{"compound": "GaAlO3", "space_group": "R3c", "method": "revPBE", "remark": "doubtful: it includes the strain energy of another functional's geometry", "formation energy [eV per atom]": -2.18}
{"compound": "GaAlAs2", "space_group": "Pmn21", "method": "SevenNet-l3i5 (machine-learned potential)", "formation energy [eV per atom]": -0.43}
{"compound": "Mn2SbBi", "space_group": "#187", "method": "PBE", "formation energy [eV per atom]": 0.08}
{"compound": "Mo3ZrN4", "space_group": "#65", "method": "PET-OMat-S (machine-learned potential)", "formation energy [eV per atom]": -0.56}
{"compound": "HfV3C4", "space_group": "C2/m", "method": "PET-OMat-S (machine-learned potential)", "formation energy [eV per atom]": -0.53}
{"compound": "ordered GeS0.5Se0.5", "space_group": "#25", "method": "PET-OMat-S (machine-learned potential)", "formation energy [eV per atom]": -0.21}
{"compound": "ordered Sn0.5Si0.5O2", "space_group": "#30", "method": "PBEsol", "formation energy [eV per atom]": -2.17}
{"compound": "ordered Cd0.5Hg0.5O", "space_group": "#156", "method": "RPBE", "formation energy [eV per atom]": -0.44}
{"compound": "Pb4FeMn", "space_group": "#97", "method": "r²SCAN", "remark": "doubtful: it includes the strain energy of another functional's geometry", "formation energy [eV per atom]": 0.19}
{"compound": "HfTiSe4", "space_group": "P-3m1", "method": "PBE+D3(BJ)", "formation energy [eV per atom]": -1.21}
{"compound": "sodium orthovanadate", "space_group": "#121", "method": "LDA", "formation energy [eV per atom]": -2.45, "measured": "Na3VO4 (phase not stated): formation enthalpy -420 kcal/mol (298 K)"}
{"compound": "Ga4TeSeS2", "space_group": "#156", "method": "r2SCAN+D3(BJ)+SOC", "formation energy [eV per atom]": -0.64}
{"compound": "ordered Sc0.25Al0.75N", "space_group": "#8", "system": "Cm order with 46% unlike pairs", "method": "PBEsol", "remark": "doubtful: it includes the strain energy of another functional's geometry", "formation energy [eV per atom]": -1.52}
{"compound": "rock-salt scandium arsenide", "space_group": "#225", "method": "PBE", "remark": "doubtful: it includes the strain energy of another functional's geometry", "formation energy [eV per atom]": -1.36, "measured": "formation enthalpy -272.7 kJ/mol (NaCl type, 298 K)"}
{"compound": "Al2Hg3S6", "space_group": "#146", "method": "LAK", "remark": "doubtful: it includes the strain energy of another functional's geometry", "formation energy [eV per atom]": -0.59}
{"compound": "VTi5C4", "space_group": "#164", "method": "PET-OMat-S (machine-learned potential)", "formation energy [eV per atom]": -0.67}
{"compound": "RbSbP2", "space_group": "Fd-3m", "method": "PBEsol", "formation energy [eV per atom]": 0.61}
{"compound": "TiSiC2", "space_group": "#156", "method": "PBEsol", "formation energy [eV per atom]": -0.14}
{"compound": "In2Ag", "space_group": "#140", "method": "PET-OMat-S (machine-learned potential)", "formation energy [eV per atom]": 0.06}
{"compound": "PtNa4O4", "space_group": "#87", "method": "MACE-MPA-0 (machine-learned potential)", "formation energy [eV per atom]": -1.30}
{"compound": "ordered WS1.5Se0.5", "system": "2D form", "method": "r²SCAN", "formation energy [eV per atom]": -0.82}
{"compound": "SnZnPd2La2", "space_group": "#7", "method": "r²SCAN", "formation energy [eV per atom]": -0.78}
{"compound": "Ga3InSeS3", "space_group": "#156", "method": "optB88-vdW", "formation energy [eV per atom]": -0.72}
{"compound": "CsKTeCl6", "space_group": "F-43m", "method": "PET-MAD-S 1.6 (machine-learned potential)", "formation energy [eV per atom]": -1.50}
{"compound": "PbSn2P2", "space_group": "#115", "method": "vdW-DF-cx", "formation energy [eV per atom]": 0.07}
{"compound": "Cd6SSe5", "space_group": "C2/m", "method": "PBE", "formation energy [eV per atom]": -0.47}
{"compound": "Sn4RuCo", "space_group": "#123", "method": "MACE-MPA-0 (machine-learned potential)", "formation energy [eV per atom]": -0.09}
{"compound": "SnPdAg2", "space_group": "#156", "method": "LDA", "formation energy [eV per atom]": -0.01}
{"compound": "iron monoboride", "space_group": "#141", "method": "rev-vdW-DF2", "formation energy [eV per atom]": -0.40, "measured": "FeB (Pnma): formation enthalpy -17 kcal/mol (298 K)"}
{"compound": "AlGaIn2P4", "space_group": "#156", "method": "PET-OMat-S (machine-learned potential)", "formation energy [eV per atom]": -0.34}
{"compound": "Cd2Zn3O5", "space_group": "Imm2", "method": "PBEsol", "formation energy [eV per atom]": -1.28}
{"compound": "B2NP", "space_group": "#156", "method": "LDA", "formation energy [eV per atom]": -0.42}